Calculated properties

SCAN gives MgCd3S4 in P-43m a ΔE_mix vs. F4̄3m CdS and F4̄3m MgS of 0.778 meV/atom.
DFT-LDA predicts that Mg3CdS4 in P-43m (remark: doubtful: it includes the strain energy of another functional's geometry) has a ΔE_mix vs. F4̄3m CdS and F4̄3m MgS of -1.561 meV/atom.